DFT results

crystal & symmetry & system & experimental value & method & remark & result \\
\hline
In2NAs(11-20) surface & R3m, no. 160 & film 7.7 angstroms in thickness & - & GGA-PBEsol & - & nearest-neighbor distance averaged over all atoms 2.244 Å; distance between the top and bottom atomic planes of the slab 7.130 Å; minimum interatomic distance 2.088 Å \\
1T-PtSe2 & - & P atom occupying a Se lattice site, biaxial ε∥ = +1.6% on (0001), doping level 1/18 & - & LDA & doubtful: it includes the strain energy of another functional's geometry & energy of substitution 0.2 eV \\
Ga2S3(11-20) surface & R-3c, no. 167 & film 6.2 angstroms in thickness & bulk Ga2S3 (α, monoclinic, Cc): optical gap 3.44 eV & HSE06@PBE & - & calculated Eg (direct) 2.140 eV \\
TaW2(10-10) surface & P-3m1, no. 164 & film 15.8 angstroms in thickness & - & PET-MAD-S 1.6 (machine-learned potential) & - & surface energy γ 3.5 J/m² \\
MoCr2Si6 & C222, no. 21 & neutral missing Si atom (next to 2 Cr, 3 Mo and 5 Si), 36 atoms per supercell & - & GGA-PBE & doubtful: the moment doesn't fit the electron count, so bands are partly filled on this k-mesh & total spin moment ms of the cell 3.212 μ_B; highest spin moment of any atom 0.450 μ_B \\
As2Si3O9 & P63/m, no. 176 & - & - & PBE+D3(BJ) & - & calculated largest energy gap near the Fermi level 4.841 eV; calculated energy of the lowest unoccupied state relative to the highest occupied state 4.841 eV \\
PtGe2(100) surface & Pnnm, no. 58 & film 11.6 angstroms in thickness & bulk PtGe2 (Pnnm): band gap 0 eV (metallic, no gap) & RPBE & - & calculated bandgap 0.0 eV \\
Ba4TiFeTa2O12 & I4/mmm & - & - & HSE06 & - & magnetic moment per atom 0.2 μB per atom \\
rocksalt CsF(110) surface & Fm-3m, no. 225 & film 4.3 angstroms in thickness & - & RPBE & - & calculated Eg (direct) 4.208 eV \\
MnNbO4 & Cmmm, no. 65 & Ru atom occupying a Nb lattice site, substituted fraction x = 1/6 & - & GGA-PBEsol & - & a 6.435 Å; lattice parameter b 6.653 Å; c-axis length 2.917 Å; mean dopant–neighbour distance over the 6 closest atoms 2.029 Å; change in average atomic volume -5.229 % \\
GeTe & - & (11-20) surface slab, ~13 Å thick, outermost Ge replaced by Sn & - & rev-vdW-DF2 & - & ionisation energy 4.3 eV \\
TiPBr & Pmmn & - & - & vdW-DF-cx & doubtful: the average over energy may be far from the value at the Fermi level itself, and can even change the other way & density of states within about 0.4 eV of the Fermi energy 0.265 states/eV per atom \\